Computed values

CCSD(T)//ωB97X-D3(BJ) predicts that the gas-phase ion-pair formation e⁻ + SiF2(NHMe) → SiF(NHMe)⁺ + F⁻ + e⁻ (remark: not checked against measurements) has a thermochemical threshold energy at 0 K of 10.21 eV. r²SCAN-D4//ωB97X-D3(BJ) predicts that the gas-phase dissociative ionization e⁻ + HiPr-amd → (CH3)2CHNC(CH3)NH + iPr⁺ + 2 e⁻ (parent molecule: N,N'-diisopropylacetamidine) has a thermochemical threshold energy at 0 K of 10.43 eV. B2GP-PLYP-D3(BJ)//ωB97X-D3(BJ) predicts that the gas-phase ion-pair formation e⁻ + TaOF → TaF⁺ + O⁻ + e⁻ (remark: not checked against measurements) has a thermochemical threshold energy at 0 K of 14.22 eV. ωB97M-V//ωB97X-D3(BJ) gives the Cu(OAc)⁻ (rearranged structure) + OAc product channel of electron attachment to Cu(OAc)$_2$ in the gas phase (remark: not checked against measurements) a thermochemical threshold energy at 0 K of 2.59 eV. PBE0-D3(BJ)//ωB97X-D3(BJ) gives the gas-phase dissociative ionization e⁻ + SnF(dmamp) → SnF + dmamp⁺ (rearranged) + 2 e⁻ (dmamp: 1-dimethylamino-2-methyl-2-propoxo) (remark: not checked against measurements) a thermochemical threshold energy at 0 K of 8.94 eV. r²SCAN-D4//ωB97X-D3(BJ) predicts that the gas-phase dissociative electron attachment e⁻ + GeH3(SMe) → GeH3⁻ + SMe (remark: not checked against measurements) has a thermochemical threshold energy at 0 K of 1.43 eV. ωB97M-V//ωB97X-D3(BJ) gives the gas-phase dissociative ionization e⁻ + Mo(EtCp)(CO)(NO) → Mo(CO)(NO)⁺ + EtCp + 2 e⁻ (remark: not checked against measurements; the double hybrid and the other functionals disagree; spin-contaminated) a thermochemical threshold energy at 0 K of 11.49 eV. r²SCAN-D4//ωB97X-D3(BJ) predicts that the gas-phase DEA pathway from TaCl$_4$(OSiH$_3$) to the fragment anion SiH$_3$O⁻ and its neutral counterpart TaCl$_4$ (remark: not checked against measurements) has a thermochemical threshold energy at 0 K of 1.58 eV. B2GP-PLYP-D3(BJ)//ωB97X-D3(BJ) predicts that dissociative electron capture by gaseous WO$_2$Cl to give WO$_2$⁻ and atomic chlorine (remark: not checked against measurements; spin-contaminated) has a thermochemical threshold energy at 0 K of 2.93 eV. PBE0-D3(BJ)//ωB97X-D3(BJ) predicts that the gas-phase dissociative electron attachment e⁻ + MoO2MeCl → MoO2Me⁻ + Cl (remark: not checked against measurements; a ground state's spin is unsure) has a thermochemical threshold energy at 0 K of 2.63 eV. B2GP-PLYP-D3(BJ)//ωB97X-D3(BJ) predicts that F⁺ fragment ion production via e⁻ + TeF$_3$ → TeF$_2$ + F⁺ + 2e⁻ in the gas phase (remark: not checked against measurements) has a thermochemical threshold energy at 0 K of 20.60 eV. B2GP-PLYP-D3(BJ)//ωB97X-D3(BJ) predicts that the gas-phase dissociative ionization e⁻ + AsH2(vinyl) → AsH(vinyl)⁺ + H + 2 e⁻ (remark: not checked against measurements) has a thermochemical threshold energy at 0 K of 10.93 eV.